r²SCAN run on Pd₂ZnNa₂O₆ (C2/m, monoclinic) finished: volume = 11.8 Å³ per atom
r2SCAN+rVV10 run on C10H14ClNO3 (P21) finished: volume = 9.3 Å³ per atom
r²SCAN run on Sn₄PtIr₃Ba₂ (P4̄m2, tetragonal) finished: volume = 23.6 Å³ per atom
r²SCAN run on AcFrF₄ (P4/mmm, tetragonal) finished: volume = 21.7 Å³ per atom
r2SCAN+rVV10 run on VNb₂Te₂Se₄ (P3m1, trigonal) finished: volume = 24.3 Å³ per atom
r²SCAN run on Y₅LaS₆ (C2/m, monoclinic) finished: volume = 21.8 Å³ per atom
r²SCAN run on PdPt3In4 (R3) finished: volume = 17.9 Å³ per atom
r2SCAN+rVV10 run on InK₄I₅ (I4/mmm, tetragonal) finished: volume = 42.6 Å³ per atom